2H-silicon carbide (P6_3mc), point defect O_{C}, site fraction 1/18
functional: DFT-PBEsol
spectral reflectance at 589 nm: 13.73 %
n at 589 nm: 2.139
imaginary refractive index (589 nm): 0.255
n at 193 nm: 3.610
imaginary refractive index (193 nm): 2.288

Ga5N3Se3 (Pmm2)
functional: DFT-PBEsol
spectral reflectance at 589 nm: 29.51 %
n at 589 nm: 3.282
imaginary refractive index (589 nm): 0.536
n at 193 nm: 2.066
imaginary refractive index (193 nm): 2.125

intermetallic Li8Rh4Al3Ga (P-43m)
functional: DFT-PBEsol
spectral reflectance at 589 nm: 68.52 %
n at 589 nm: 1.651
imaginary refractive index (193 nm): 1.121

ordered Cd0.5Hg0.5S (P4/mmm)
functional: mTASK
spectral reflectance at 589 nm: 23.20 %
n at 589 nm: 2.842
imaginary refractive index (589 nm): 0.199
n at 193 nm: 1.382
imaginary refractive index (193 nm): 2.022

Sc3RhNi2Ge3 (Amm2)
functional: DFT-r2SCAN
spectral reflectance at 589 nm: 46.37 %
n at 589 nm: 3.350
imaginary refractive index (589 nm): 2.462
n at 193 nm: 1.662
imaginary refractive index (193 nm): 1.977

nickel zinc mercury germanide Ni8Zn3Hg3Ge2 (Amm2)
functional: DFT-PBEsol
spectral reflectance at 589 nm: 49.04 %
n at 589 nm: 2.236
imaginary refractive index (589 nm): 2.661
n at 193 nm: 1.345
imaginary refractive index (193 nm): 2.244

intermetallic HfTiAu8Zn6 (Cmmm)
functional: BEEF-vdW
spectral reflectance at 589 nm: 65.83 %
n at 589 nm: 2.165
imaginary refractive index (589 nm): 3.915
n at 193 nm: 1.343
imaginary refractive index (193 nm): 1.663

Sn4S4TeSe3 (Pm)
functional: r²SCAN+D3(BJ)
spectral reflectance at 589 nm: 30.91 %
n at 589 nm: 3.421
imaginary refractive index (589 nm): 0.509
n at 193 nm: 1.912
imaginary refractive index (193 nm): 2.538

intermetallic Nb2V3Ru (Cmmm)
functional: DFT-r2SCAN
spectral reflectance at 589 nm: 64.20 %
n at 193 nm: 0.988
imaginary refractive index (193 nm): 2.722

lanthanum cobalt platinum silicide LaCo2Pt2Si (Cmmm)
functional: OFR2
spectral reflectance at 589 nm: 61.26 %
n at 589 nm: 2.619
imaginary refractive index (589 nm): 3.734
n at 193 nm: 1.744
imaginary refractive index (193 nm): 1.677

In5CN4 (I4/m)
functional: v2-sregTM
spectral reflectance at 589 nm: 19.63 %
n at 589 nm: 2.475
imaginary refractive index (589 nm): 0.492
n at 193 nm: 1.466
imaginary refractive index (193 nm): 2.002

Ag4TeS5 (I4/m)
functional: BEEF-vdW
spectral reflectance at 589 nm: 36.33 %
n at 589 nm: 3.118
imaginary refractive index (589 nm): 1.622
n at 193 nm: 1.247
imaginary refractive index (193 nm): 1.600

magnesium gallium aluminum oxide Mg2GaAl3O8 (R3m)
functional: HSE06+BSE
spectral reflectance at 589 nm: 8.012 %
n at 589 nm: 1.790

Ag4TeSe2S3 (C2/m)
functional: DFT-PBEsol
spectral reflectance at 589 nm: 56.15 %
n at 589 nm: 2.649
imaginary refractive index (589 nm): 3.293
n at 193 nm: 1.226
imaginary refractive index (193 nm): 1.678

Sc4C3 (I-43d), W substituting for Sc, 1 in 16
functional: DFT-r2SCAN
spectral reflectance at 589 nm: 43.59 %
n at 193 nm: 2.090
imaginary refractive index (193 nm): 1.893

Bi3Sb5O14 (P1)
functional: DFT-HSE06
spectral reflectance at 589 nm: 17.06 %
n at 589 nm: 2.407
imaginary refractive index (589 nm): 0.000
n at 193 nm: 2.380
imaginary refractive index (193 nm): 1.209